Simulation summary

At the transition-state theory on HSE06-D3(BJ)//r2SCAN+rVV10 level, the ligand transfer F* + TiCl4 → Cl* + TiFCl3, which hands Cl to a top Hf atom (originally bonded to 6 F; already with 1 Cl in place of as many F) on HfF4(100) (1.52 nm² cell) (remark: r2SCAN+rVV10 missed its lab check on barriers; a lower path may exist; the barrier may be largely the molecule's release from another site; the products lie above the transition state) shows a log10 of the rate of crossing the barrier in s⁻¹ (from the gas at 1 Torr, per free site, 150 °C) of -3.1, a log10 of the rate of crossing the barrier in s⁻¹ (from the gas at 1 Torr, per free site, 250 °C) of -2.4, a log10 of the rate of crossing the barrier in s⁻¹ (from the gas at 1 Torr, per free site, 350 °C) of -1.9, a log10 of the rate constant of crossing the barrier in s⁻¹ (from the adsorbed state, 150 °C) of 0.7, a log10 of the rate constant of crossing the barrier in s⁻¹ (from the adsorbed state, 250 °C) of 3.1 and a log10 of the rate constant of crossing the barrier in s⁻¹ (from the adsorbed state, 350 °C) of 4.7.
According to transition-state theory on rev-vdW-DF2//r2SCAN+rVV10, the reaction Si2Cl6(g) → Si2Cl5* + Cl* (dissociative adsorption) at neighbouring atoms of two dimers in one row (bare Si and bare Si) on otherwise H-covered Si(001)-2×1 (2.36 nm² cell) (remark: r2SCAN+rVV10 missed its lab check on barriers) has a log10 of the rate of crossing the barrier in s⁻¹ (from the gas at 1 Torr, per free site, 400 °C) of 3.3, a log10 of the rate of crossing the barrier in s⁻¹ (from the gas at 1 Torr, per free site, 600 °C) of 2.6, a log10 of the rate of crossing the barrier in s⁻¹ (from the gas at 1 Torr, per free site, 800 °C) of 2.2 and a log10 of the rate of crossing the barrier in s⁻¹ (from the gas at 1 Torr, per free site, 1000 °C) of 2.0.
At the transition-state theory on HSE06-D3(BJ)//r2SCAN+rVV10 with a CCSD(T) cluster correction level, the reaction N-Ti(NH2)2(NMe2)* + NH3 → N-Ti(NH2)3* + HNMe2 (co-reactant's ligand exchange; following N-H* + Ti(NMe2)4 → N-Ti(NMe2)3* + HNMe2 and then N-Ti(NMe2)3* + NH3 → N-Ti(NH2)(NMe2)2* + HNMe2 and then N-Ti(NH2)(NMe2)2* + NH3 → N-Ti(NH2)2(NMe2)* + HNMe2; the grafted Ti is bonded to one NH of the surface) on NH2/NH-terminated β-Si3N4(0001) (6.0 and 6.0 nm⁻², respectively) (1.50 nm² cell) (remark: r2SCAN+rVV10 missed its lab check on barriers) shows a log10 of the rate of crossing the barrier in s⁻¹ (from the gas at 1 Torr, per free site, 100 °C) of -4.6, a log10 of the rate of crossing the barrier in s⁻¹ (from the gas at 1 Torr, per free site, 200 °C) of -3.2, a log10 of the rate of crossing the barrier in s⁻¹ (from the gas at 1 Torr, per free site, 300 °C) of -2.2, a log10 of the rate of crossing the barrier in s⁻¹ (from the gas at 1 Torr, per free site, 400 °C) of -1.5, a log10 of the rate constant of crossing the barrier in s⁻¹ (from the adsorbed state, 100 °C) of 0.1 and a log10 of the rate constant of crossing the barrier in s⁻¹ (from the adsorbed state, 200 °C) of 2.8.
According to transition-state theory on HSE06-D3(BJ)//r2SCAN+rVV10, the reaction SbH3(g) → SbH2* + H* (dissociative adsorption; SbH2 goes to the Al atom and H to the As atom) at two bonded surface atoms (bare Al and bare As) on clean AlAs(110) surface (1.36 nm² cell) (remark: r2SCAN+rVV10 missed its lab check on barriers) has a log10 of the rate of crossing the barrier in s⁻¹ (from the gas at 1 Torr, per free site, 400 °C) of 2.5, a log10 of the rate of crossing the barrier in s⁻¹ (from the gas at 1 Torr, per free site, 550 °C) of 2.6, a log10 of the rate of crossing the barrier in s⁻¹ (from the gas at 1 Torr, per free site, 700 °C) of 2.7, a log10 of the rate constant of crossing the barrier in s⁻¹ (from the adsorbed state, 400 °C) of 5.9, a log10 of the rate constant of crossing the barrier in s⁻¹ (from the adsorbed state, 550 °C) of 7.2 and a log10 of the rate constant of crossing the barrier in s⁻¹ (from the adsorbed state, 700 °C) of 8.0.
At the transition-state theory on HSE06-D3(BJ)//r2SCAN+rVV10 with a ωB97M-V cluster correction level, the etch step (*O)3Si(NH2) + HF(g) → (*O)2SiF(NH2) + *OH (HF breaking the Si-O back bond, with a neighbouring group of the surface as the proton's relay) on low-cristobalite SiO2(101) with 4.9 NH2 per square nanometre (1.63 nm² cell) (remark: r2SCAN+rVV10 missed its lab check on barriers; the surface is metastable, as it has a lower form) shows a log10 of the rate of crossing the barrier in s⁻¹ (from the gas at 1 Torr, per free site, 250 °C) of -5.5, a log10 of the rate of crossing the barrier in s⁻¹ (from the gas at 1 Torr, per free site, 600 °C) of -2.4, a log10 of the rate constant of crossing the barrier in s⁻¹ (from the adsorbed state, 25 °C) of -12.1, a log10 of the rate constant of crossing the barrier in s⁻¹ (from the adsorbed state, 250 °C) of -1.5 and a log10 of the rate constant of crossing the barrier in s⁻¹ (from the adsorbed state, 600 °C) of 4.1.
At the transition-state theory on r2SCAN+rVV10 level, the etch step (*Ge)2(*GeI)GeI + HF(g) → (*Ge)2(*GeI)GeF + HI(g) (HF replacing I) on dimer-reconstructed Ge(100)-(2×1) surface with each dimer atom capped by one I (1.28 nm² cell) (remark: this method missed its lab check on barriers) shows a log10 of the rate of crossing the barrier in s⁻¹ (from the gas at 1 Torr, per free site, 25 °C) of -11.8, a log10 of the rate of crossing the barrier in s⁻¹ (from the gas at 1 Torr, per free site, 250 °C) of -5.4, a log10 of the rate of crossing the barrier in s⁻¹ (from the gas at 1 Torr, per free site, 600 °C) of -1.9, a log10 of the rate constant of crossing the barrier in s⁻¹ (from the adsorbed state, 25 °C) of -6.6 and a log10 of the rate constant of crossing the barrier in s⁻¹ (from the adsorbed state, 250 °C) of 1.1.
According to transition-state theory on RPBE//r2SCAN+rVV10, the ligand transfer F* + AlCl(CH3)2 → CH3* + AlFCl(CH3), which hands CH3 to the added Zr atom (originally bonded to 6 F) on β-ZrF4(100) with one added ZrF4 unit (1.54 nm² cell) (remark: r2SCAN+rVV10 missed its lab check on barriers; a higher saddle may lie on the way; a lower path may exist; a surface atom is also pulled from its site; the products lie above the transition state) has a log10 of the rate of crossing the barrier in s⁻¹ (from the gas at 1 Torr, per free site, 250 °C) of -9.0, a log10 of the rate of crossing the barrier in s⁻¹ (from the gas at 1 Torr, per free site, 350 °C) of -7.9, a log10 of the rate constant of crossing the barrier in s⁻¹ (from the adsorbed state, 150 °C) of -1.1, a log10 of the rate constant of crossing the barrier in s⁻¹ (from the adsorbed state, 250 °C) of 1.2 and a log10 of the rate constant of crossing the barrier in s⁻¹ (from the adsorbed state, 350 °C) of 2.7.
According to transition-state theory on r2SCAN+rVV10, the etch step (*Ge)(*Si)SiCl2 + HCl(g) → (*Ge)SiCl3 + *SiH (HCl breaking the Si-Si back bond; once the site has reacted with 1 HCl) on Si0.5Ge0.5(100)-2×1 with one Cl saturating the dangling bond of each dimer atom (1.22 nm² cell) (remark: this method missed its lab check on barriers; includes the strain of a crowded layer; one random arrangement of the alloy; other bonds change too) has a log10 of the rate of crossing the barrier in s⁻¹ (from the gas at 1 Torr, per free site, 25 °C) of -22.0, a log10 of the rate of crossing the barrier in s⁻¹ (from the gas at 1 Torr, per free site, 250 °C) of -11.5, a log10 of the rate of crossing the barrier in s⁻¹ (from the gas at 1 Torr, per free site, 600 °C) of -5.7, a log10 of the rate constant of crossing the barrier in s⁻¹ (from the adsorbed state, 25 °C) of -16.1 and a log10 of the rate constant of crossing the barrier in s⁻¹ (from the adsorbed state, 250 °C) of -4.6.
According to transition-state theory on r2SCAN+rVV10, the etch step CF3I(g) → CF3 (on 1 Al and 1 O) + I (on 2 Al) (CF3I breaking its C-I bond) on bare α-Al2O3(1-102) (1.22 nm² cell) (remark: not checked against measurements) has a log10 of the rate of crossing the barrier in s⁻¹ (from the gas at 1 Torr, per free site, 250 °C) of -8.6, a log10 of the rate of crossing the barrier in s⁻¹ (from the gas at 1 Torr, per free site, 600 °C) of -4.6, a log10 of the rate constant of crossing the barrier in s⁻¹ (from the adsorbed state, 25 °C) of -15.9, a log10 of the rate constant of crossing the barrier in s⁻¹ (from the adsorbed state, 250 °C) of -3.7 and a log10 of the rate constant of crossing the barrier in s⁻¹ (from the adsorbed state, 600 °C) of 2.9.
At the transition-state theory on HSE06-D3(BJ)//r2SCAN+rVV10 level, the reaction O-Ta(NMe2)4* + H2O → O-Ta(NMe2)3(OH)* + HNMe2 (co-reactant's ligand exchange; following O-H* + Ta(NMe2)5 → O-Ta(NMe2)4* + HNMe2; the grafted Ta is bonded to one O and one OH of the surface) on hydroxylated monoclinic HfO2(-111), with 2.3 terminal OH and 2.3 bridging OH per nm² (1.31 nm² cell) (remark: r2SCAN+rVV10 missed its lab check on barriers; a barrierless path may exist; the barrier may be largely the molecule's release from another site) shows a log10 of the rate of crossing the barrier in s⁻¹ (from the gas at 1 Torr, per free site, 200 °C) of -1.5, a log10 of the rate of crossing the barrier in s⁻¹ (from the gas at 1 Torr, per free site, 300 °C) of -0.9, a log10 of the rate of crossing the barrier in s⁻¹ (from the gas at 1 Torr, per free site, 400 °C) of -0.4, a log10 of the rate constant of crossing the barrier in s⁻¹ (from the adsorbed state, 100 °C) of -3.3, a log10 of the rate constant of crossing the barrier in s⁻¹ (from the adsorbed state, 200 °C) of 0.3 and a log10 of the rate constant of crossing the barrier in s⁻¹ (from the adsorbed state, 300 °C) of 2.6.
At the transition-state theory on rev-vdW-DF2//r2SCAN+rVV10 level, the ligand transfer O* + SOF2 → O-SOF* + F*, which hands F to a top Zn atom (originally bonded to 3 O) on clean (10-10)-oriented slab of wurtzite ZnO (1.34 nm² cell) (remark: not checked against measurements) shows a log10 of the rate of crossing the barrier in s⁻¹ (from the gas at 1 Torr, per free site, 150 °C) of 3.8, a log10 of the rate of crossing the barrier in s⁻¹ (from the gas at 1 Torr, per free site, 250 °C) of 3.1, a log10 of the rate of crossing the barrier in s⁻¹ (from the gas at 1 Torr, per free site, 350 °C) of 2.7, a log10 of the rate constant of crossing the barrier in s⁻¹ (from the adsorbed state, 150 °C) of 7.3, a log10 of the rate constant of crossing the barrier in s⁻¹ (from the adsorbed state, 250 °C) of 8.2 and a log10 of the rate constant of crossing the barrier in s⁻¹ (from the adsorbed state, 350 °C) of 8.8.
According to transition-state theory on RPBE//r2SCAN+rVV10, the reaction Si2H6(g) + H* → SiH3* + SiH4(g) (exchange with a surface group; the molecule's Si atom bonds to the surface group's H atom, and the rest of the molecule stays on the surface) at a surface P atom on H/GaP(001)-(2×2) (one H on each dimer, 1.18 nm² cell) (remark: not checked against measurements) has a log10 of the rate of crossing the barrier in s⁻¹ (from the gas at 1 Torr, per free site, 400 °C) of -11.8, a log10 of the rate of crossing the barrier in s⁻¹ (from the gas at 1 Torr, per free site, 550 °C) of -9.1 and a log10 of the rate of crossing the barrier in s⁻¹ (from the gas at 1 Torr, per free site, 700 °C) of -7.1.
At the transition-state theory on RPBE//r2SCAN+rVV10 level, the reaction AsH3(g) → AsH2* + H* (dissociative adsorption; AsH2 goes to the In atom and H to the P atom) at two bonded surface atoms (bare In and bare P) on clean InP(111)A-2×2 (1.80 nm² cell) (remark: r2SCAN+rVV10 missed its lab check on barriers) shows a log10 of the rate of crossing the barrier in s⁻¹ (from the gas at 1 Torr, per free site, 400 °C) of -4.4, a log10 of the rate of crossing the barrier in s⁻¹ (from the gas at 1 Torr, per free site, 550 °C) of -3.1 and a log10 of the rate of crossing the barrier in s⁻¹ (from the gas at 1 Torr, per free site, 700 °C) of -2.1.
According to transition-state theory on HSE06-D3(BJ)//r2SCAN+rVV10, the reaction HCl(g) → Cl* + H* (dissociative adsorption) at two atoms of one trimer (bare As and bare As) on clean GaAs(111)B-2×2 (1.66 nm² cell) (remark: r2SCAN+rVV10 missed its lab check on barriers; a lower path may exist) has a log10 of the rate of crossing the barrier in s⁻¹ (from the gas at 1 Torr, per free site, 400 °C) of -4.9, a log10 of the rate of crossing the barrier in s⁻¹ (from the gas at 1 Torr, per free site, 550 °C) of -3.4, a log10 of the rate of crossing the barrier in s⁻¹ (from the gas at 1 Torr, per free site, 700 °C) of -2.3, a log10 of the rate constant of crossing the barrier in s⁻¹ (from the adsorbed state, 400 °C) of 1.5, a log10 of the rate constant of crossing the barrier in s⁻¹ (from the adsorbed state, 550 °C) of 3.5 and a log10 of the rate constant of crossing the barrier in s⁻¹ (from the adsorbed state, 700 °C) of 4.9.
According to transition-state theory on HSE06-D3(BJ)//r2SCAN+rVV10, the ligand transfer F* + BCl3 → Cl* + BFCl2, which hands Cl to a top Hf atom (originally bonded to 6 F) on amorphous HfOF2 (1.39 nm² cell) (remark: r2SCAN+rVV10 missed its lab check on barriers; a lower path may exist; one site of one small amorphous model; the barrier may be largely the molecule's release from another site) has a log10 of the rate of crossing the barrier in s⁻¹ (from the gas at 1 Torr, per free site, 150 °C) of 1.5, a log10 of the rate of crossing the barrier in s⁻¹ (from the gas at 1 Torr, per free site, 250 °C) of 1.4, a log10 of the rate of crossing the barrier in s⁻¹ (from the gas at 1 Torr, per free site, 350 °C) of 1.4, a log10 of the rate constant of crossing the barrier in s⁻¹ (from the adsorbed state, 150 °C) of 5.7, a log10 of the rate constant of crossing the barrier in s⁻¹ (from the adsorbed state, 250 °C) of 7.0 and a log10 of the rate constant of crossing the barrier in s⁻¹ (from the adsorbed state, 350 °C) of 8.0.
According to transition-state theory on HSE06-D3(BJ)//r2SCAN+rVV10, the ligand transfer F* + BCl3 → Cl* + BFCl2, which hands Cl to the added Al atom (originally bonded to 5 F; already with 1 Cl in place of as many F) on α-AlF3(01-12) with one added AlF3 unit (1.92 nm² cell) (remark: r2SCAN+rVV10 missed its lab check on barriers; a higher saddle may lie on the way; the barrier may be largely the molecule's release from another site; the saddle may be that of another motion) has a log10 of the rate of crossing the barrier in s⁻¹ (from the gas at 1 Torr, per free site, 150 °C) of -4.4, a log10 of the rate of crossing the barrier in s⁻¹ (from the gas at 1 Torr, per free site, 250 °C) of -3.3, a log10 of the rate of crossing the barrier in s⁻¹ (from the gas at 1 Torr, per free site, 350 °C) of -2.5, a log10 of the rate constant of crossing the barrier in s⁻¹ (from the adsorbed state, 150 °C) of -3.6, a log10 of the rate constant of crossing the barrier in s⁻¹ (from the adsorbed state, 250 °C) of -0.2 and a log10 of the rate constant of crossing the barrier in s⁻¹ (from the adsorbed state, 350 °C) of 2.0.